Simulation summary

monoclinic ordered AsSeBr0.75Cl0.25 [Cm] (lattice fixed to that of Sb4Se4Br3Cl) was studied in r2SCAN+D3(BJ), where its mean nearest-neighbor separation equals 2.528 angstrom and its mean bond length between the As site and its 6 nearest neighbours equals 2.801 angstrom.

orthorhombic Mg2NiO3 [Immm] (under uniaxial strain of -1.5% in the [100] direction, other dimensions fixed) was studied in HSE06, where its mean nearest-neighbor separation equals 2.075 angstrom, its distance from magnesium to the closest atom in its first coordination shell equals 2.069 angstrom and its maximum first-shell Mg–neighbour separation r_max equals 2.095 angstrom.